DFT results

Calculations on Zn on Ga's site near the interface of Al2O3 on cation-terminated In0.5Ga0.5As(001) (3.4 Å into the In0.5Ga0.5As from interface 1, the upper cation-terminated (001) face of In0.5Ga0.5As against Al2O3) with HISS (remark: one site in one model; one charge is only metastable; the same calculation in HSE06 missed its lab check) yield a (+1/-1) charge transition level above the VBM of In₀.₅Ga₀.₅As of -0.07 eV.